Calculated properties

Within rev-vdW-DF2, the detachment of one carbon atom from a C4* star to form CCC* and C* on Ru(10-15) (star-C4: three bare carbon atoms around a fourth) is found to have a r‡(C–C), breaking bond of 1.89 angstrom, a magnitude of the TS imaginary frequency with the slab atoms held fixed of 368 1/cm, a net charge on the adsorbate at the saddle point (Bader partitioning) of -1.65 e and a ZPE correction to Ea,fwd of -0.06 eV.